compound; space group; theory; net spin moment [Bohr magnetons per atom]
CuSi2Y; Cmcm, No. 63; r2SCAN+rVV10; 0.00
CoFe2Ir; Fm-3m, No. 225; r2SCAN; 2.31
Ge2AsO6; P42/mnm; r2SCAN; 0.00
Cs3GaSb2; Immm, No. 71; r2SCAN; 0.00
Li2Cu5S5; R-3m; r2SCAN; 0.00
Hg3MgTe4; P-43m, No. 215; r2SCAN+rVV10; 0.00
GaLiO2; P212121, No. 19; r2SCAN; 0.00
Ge4Mo3Zr2; P21/c, No. 14; r2SCAN; 0.00
Pa3RhSn3Tc2; P-6, No. 174; r2SCAN; 0.00
AgCrS2; R3m, No. 160; r2SCAN; 0.00
NaTiOF3; P21/c; HSEsol; 0.00
AgIr3Rh2Sb4Te8; P-3, No. 147; r2SCAN+rVV10; 0.00